DFT results

Ti(CH3CH(CH3)O)3N adsorbed on N/Ti-terminated TiN(100) was studied in rev-vdW-DF2, where its smallest bond length between Ti of the adsorbate and N of the surface equals 1.93 Å, its shortest Ti-Ti bond length at the adsorbate/surface interface equals 2.75 Å, its smallest bond length between O of the adsorbate and Ti of the surface equals 2.01 Å, its smallest bond length between N of the adsorbate and Ti of the surface equals 1.81 Å, its internal C-C bond length of the adsorbate equals 1.53 Å and its length of the longest Ti-O bond within the adsorbed species equals 2.15 Å.